Simulation summary

crystal	space group	method	result
OF$_2$	Pnma, orthorhombic	r2SCAN+rVV10	density of states effective mass for electrons 3.9 m_e; effective DOS N$_c$ (T = 300 K) 1.9e+20 cm^-3; energy distance from the lowest conduction band to the next 0.00 eV; hole effective mass 5.8 m_e; m$_{dh}$* 6.9 m_e; 300 K effective density of valence-band states N$_V$ 4.5e+20 cm^-3
Ba2CeThP4	P2/m	r2SCAN+rVV10	density of states effective mass for electrons 2.5 m_e; effective DOS N$_c$ (T = 300 K) 9.7e+19 cm^-3; energy distance from the lowest conduction band to the next 0.00 eV; hole effective mass 0.84 m_e; m$_{dh}$* 1.5 m_e; 300 K effective density of valence-band states N$_V$ 4.5e+19 cm^-3
Na2BaMnCl8	P2/m	r2SCAN+U+rVV10	density of states effective mass for electrons 21 m_e; effective DOS N$_c$ (T = 300 K) 2.5e+21 cm^-3; ΔE to next CB (same spin) 0.22 eV; hole effective mass 2.7 m_e; m$_{dh}$* 7.4 m_e; 300 K effective density of valence-band states N$_V$ 5e+20 cm^-3
Cu$_2$O(SeO$_3$)	P2$_1$/c, monoclinic	r²SCAN	density of states effective mass for electrons 7.5 m_e; effective DOS N$_c$ (T = 300 K) 5.1e+20 cm^-3; ΔE to next CB (same spin) 0.00 eV; hole effective mass 15 m_e; m$_{dh}$* 13 m_e; 300 K effective density of valence-band states N$_V$ 1.1e+21 cm^-3
SrMoON2	P1	r²SCAN	density of states effective mass for electrons 2.6 m_e; effective DOS N$_c$ (T = 300 K) 1e+20 cm^-3; energy distance from the lowest conduction band to the next 0.32 eV; hole effective mass 1.3 m_e; m$_{dh}$* 1.7 m_e; 300 K effective density of valence-band states N$_V$ 5.3e+19 cm^-3
LiTlPu$_2$S$_4$	Cmcm, orthorhombic	r²SCAN	density of states effective mass for electrons 5.1 m_e; effective DOS N$_c$ (T = 300 K) 2.9e+20 cm^-3; ΔE to next CB (same spin) 0.00 eV; hole effective mass 8.5 m_e; m$_{dh}$* 8.7 m_e; 300 K effective density of valence-band states N$_V$ 6.5e+20 cm^-3
Sr$_5$Al$_3$F$_{19}$	I4/m, tetragonal	r²SCAN	density of states effective mass for electrons 0.56 m_e; effective DOS N$_c$ (T = 300 K) 1.1e+19 cm^-3; energy distance from the lowest conduction band to the next 1.03 eV; m$_{dh}$* 27 m_e; 300 K effective density of valence-band states N$_V$ 3.6e+21 cm^-3; E(VB) − E(VB−1) 0.00 eV
Rb$_2$SnAs$_2$S$_6$	P-3, trigonal	r2SCAN+rVV10	density of states effective mass for electrons 0.56 m_e; effective DOS N$_c$ (T = 300 K) 1.1e+19 cm^-3; energy distance from the lowest conduction band to the next 1.42 eV; hole effective mass 2.5 m_e; m$_{dh}$* 7.4 m_e; 300 K effective density of valence-band states N$_V$ 5.1e+20 cm^-3
PbMoO$_3$(SeO$_3$)	P-1, triclinic	r²SCAN	density of states effective mass for electrons 3.2 m_e; effective DOS N$_c$ (T = 300 K) 1.4e+20 cm^-3; energy distance from the lowest conduction band to the next 0.00 eV; hole effective mass 2.8 m_e; m$_{dh}$* 4.1 m_e; 300 K effective density of valence-band states N$_V$ 2e+20 cm^-3
C9H11BO4	P-1	r2SCAN+rVV10	density of states effective mass for electrons 5.5 m_e; effective DOS N$_c$ (T = 300 K) 3.2e+20 cm^-3; energy distance from the lowest conduction band to the next 0.00 eV; hole effective mass 8.9 m_e; m$_{dh}$* 11 m_e; 300 K effective density of valence-band states N$_V$ 9.4e+20 cm^-3
EuAl$_3$(BO$_3$)$_4$	C2, monoclinic	r²SCAN	density of states effective mass for electrons 14 m_e; effective DOS N$_c$ (T = 300 K) 1.3e+21 cm^-3; E$_{CBM}$(opposite spin) − E$_{CBM}$ 3.90 eV; hole effective mass 7.1 m_e; m$_{dh}$* 3.6 m_e; 300 K effective density of valence-band states N$_V$ 1.7e+20 cm^-3
C$_6$H$_4$Cl$_3$CsN$_2$O$_3$	P2$_1$/m, monoclinic	r2SCAN+rVV10	density of states effective mass for electrons 4.6 m_e; effective DOS N$_c$ (T = 300 K) 2.5e+20 cm^-3; energy distance from the lowest conduction band to the next 0.04 eV; hole effective mass 2.8 m_e; m$_{dh}$* 3.3 m_e; 300 K effective density of valence-band states N$_V$ 1.5e+20 cm^-3
AgBF$_4$	Cmcm, orthorhombic	r²SCAN	density of states effective mass for electrons 0.64 m_e; effective DOS N$_c$ (T = 300 K) 1.3e+19 cm^-3; energy distance from the lowest conduction band to the next 1.68 eV; hole effective mass 8.9 m_e; m$_{dh}$* 22 m_e; 300 K effective density of valence-band states N$_V$ 2.6e+21 cm^-3
Lu$_2$WO$_6$	P2$_1$2$_1$2$_1$, orthorhombic	r²SCAN	density of states effective mass for electrons 15 m_e; effective DOS N$_c$ (T = 300 K) 1.4e+21 cm^-3; energy distance from the lowest conduction band to the next 0.00 eV; hole effective mass 12 m_e; m$_{dh}$* 14 m_e; 300 K effective density of valence-band states N$_V$ 1.3e+21 cm^-3
Ti$_6$CCl$_{12}$	P1, triclinic	r2SCAN+U	density of states effective mass for electrons 10 m_e; effective DOS N$_c$ (T = 300 K) 8.1e+20 cm^-3; ΔE to next CB (same spin) 0.03 eV; E$_{CBM}$(opposite spin) − E$_{CBM}$ 0.05 eV; hole effective mass 26 m_e; m$_{dh}$* 12 m_e
Na2ZnSiO4	Pc	r²SCAN	density of states effective mass for electrons 0.44 m_e; effective DOS N$_c$ (T = 300 K) 7.2e+18 cm^-3; energy distance from the lowest conduction band to the next 3.17 eV; hole effective mass 5.2 m_e; m$_{dh}$* 9.9 m_e; 300 K effective density of valence-band states N$_V$ 7.8e+20 cm^-3
Rb$_4$B$_9$Se$_9$	P-1, triclinic	r²SCAN	density of states effective mass for electrons 1.1 m_e; effective DOS N$_c$ (T = 300 K) 2.8e+19 cm^-3; energy distance from the lowest conduction band to the next 0.19 eV; hole effective mass 1.8 m_e; m$_{dh}$* 1.8 m_e; 300 K effective density of valence-band states N$_V$ 6.3e+19 cm^-3
NaLiCoBr4	I-4	r2SCAN+U+rVV10	density of states effective mass for electrons 15 m_e; effective DOS N$_c$ (T = 300 K) 1.4e+21 cm^-3; ΔE to next CB (same spin) 0.00 eV; E$_{CBM}$(opposite spin) − E$_{CBM}$ 1.31 eV; hole effective mass 2.1 m_e; m$_{dh}$* 1.3 m_e
C$_{12}$H$_{13}$Br$_2$N$_3$Pd	P-1, triclinic	r2SCAN+rVV10	density of states effective mass for electrons 8.2 m_e; effective DOS N$_c$ (T = 300 K) 5.8e+20 cm^-3; energy distance from the lowest conduction band to the next 0.02 eV; hole effective mass 17 m_e; m$_{dh}$* 12 m_e; 300 K effective density of valence-band states N$_V$ 9.9e+20 cm^-3
CuRuF6	P-1	r²SCAN	density of states effective mass for electrons 2.8 m_e; effective DOS N$_c$ (T = 300 K) 1.2e+20 cm^-3; ΔE to next CB (same spin) 0.37 eV; E$_{CBM}$(opposite spin) − E$_{CBM}$ 1.75 eV; hole effective mass 3.3 m_e; m$_{dh}$* 4.6 m_e
trigonal KLiSO$_4$	-	r²SCAN	density of states effective mass for electrons 0.61 m_e; effective DOS N$_c$ (T = 300 K) 1.2e+19 cm^-3; energy distance from the lowest conduction band to the next 1.40 eV; hole effective mass 4.8 m_e; m$_{dh}$* 8.3 m_e; 300 K effective density of valence-band states N$_V$ 6e+20 cm^-3
Rb$_2$PbW$_3$O$_{12}$	R-3m, rhombohedral	r²SCAN	density of states effective mass for electrons 8.7 m_e; effective DOS N$_c$ (T = 300 K) 6.5e+20 cm^-3; energy distance from the lowest conduction band to the next 0.00 eV; hole effective mass 2.9 m_e; m$_{dh}$* 12 m_e; 300 K effective density of valence-band states N$_V$ 1e+21 cm^-3
ScIn$_3$F$_6$	I4/m, tetragonal	r²SCAN	density of states effective mass for electrons 0.76 m_e; effective DOS N$_c$ (T = 300 K) 1.7e+19 cm^-3; energy distance from the lowest conduction band to the next 1.21 eV; hole effective mass 2.5 m_e; m$_{dh}$* 2.7 m_e; 300 K effective density of valence-band states N$_V$ 1.1e+20 cm^-3
BaFe$_4$Ti$_2$O$_{11}$	C2/c, monoclinic	r2SCAN+U	density of states effective mass for electrons 3.0 m_e; effective DOS N$_c$ (T = 300 K) 1.3e+20 cm^-3; ΔE to next CB (same spin) 0.00 eV; E$_{CBM}$(opposite spin) − E$_{CBM}$ 0.02 eV; hole effective mass 3.0 m_e; m$_{dh}$* 3.9 m_e